First-principles data

Within LAK ΔSCF on r2SCAN geometries, an O atom (neighbours Zn at 1.93 Å (which has 4 O), Ga at 1.96 Å (4 O), Zn at 2.01 Å (5 O), In at 2.21 Å (6 O); 2.51 Å from the defect) at interstitial H (charge -1; as H on metal; nearest metals Ga at 1.7 Å, Zn at 1.7 Å, Zn at 2.8 Å, Ga at 3.1 Å and Zn at 3.2 Å) in amorphous InGaZnO4 (remark: not checked against measurements; a learned potential made the glass; usually not the lowest form at this charge; without the cell's charged background, about 0.2 eV higher per unit of positive charge) is found to have an O 1s binding energy relative to the average for oxygen in the defect-free film of -0.57 eV.